{"compound": "Cu1 Ni1 Sb2 Sr2", "space_group": "P-6m2, No. 187", "system": "-2.4% biaxial strain in the (0001) plane", "method": "DFT-PBEsol", "electronic density of states near the Fermi level (within about 0.2 eV) [states/eV per atom]": 0.401, "E_strained − E_unstrained [meV/atom]": 15.35, "average in-plane stress (tensile positive) [GPa]": -4.382}
{"compound": "Co1 Ge1 W1", "space_group": "P6_3mc, No. 186", "system": "on the lattice of NbCoGe", "method": "HSE12s+SOC", "electronic density of states near the Fermi level (within about 0.2 eV) [states/eV per atom]": 0.441}
{"compound": "Al5 Ir1", "space_group": "Pmmm, No. 47", "method": "hybrid DFT (HSE06)", "electronic density of states near the Fermi level (within about 0.2 eV) [states/eV per atom]": 0.325}
{"compound": "Au2 In1 Ni1", "space_group": "P4/mmm, No. 123", "method": "HSEsol", "electronic density of states near the Fermi level (within about 0.2 eV) [states/eV per atom]": 0.415, "mean Fermi velocity ⟨v_F⟩ [10⁵ m/s]": 7.320}